Computed values

1. orthorhombic lanthanum cobaltite [Imma], without spin polarization: DFT (PBEsol) N(EF) 0.300 states/eV per atom
2. rhombohedral NiZnTe2 [R3m]: r2SCAN meta-GGA N(EF) 0.707 states/eV per atom, average vF 5.184 10⁵ m/s
3. trigonal ordered TiSe1.5Te0.5 [P3m1], under biaxial strain of -0.5% in the (0001) plane: PBE+D3(BJ) N(EF) 0.498 states/eV per atom, strain-induced change in total energy 0.472 meV atom⁻¹, average in-plane stress (σxx + σyy)/2 (tensile > 0) -0.542 GPa
4. W [Im-3m]: DFT (PBEsol) N(EF) 0.431 states/eV per atom